Computed values

When tetragonal NaIn₃As₂Te₂ [#115] is calculated with hybrid DFT (HSE06), the calculated band gap is 0.95 eV.

When trigonal TiSi₄TaC₆ [#156] ((101̄0) in-plane biaxial strain of +2.4%) is calculated with hybrid DFT (HSE06), the calculated band gap is 0.00 eV.

When Be2Sn2P3As [C2] (+2.4% biaxial strain in the (001) plane) is calculated with DFT (LDA), the calculated band gap is 0.65 eV.

We ran MS2 on Hf2TiS6 [P-3m1] and found that its calculated band gap is 0.69 eV.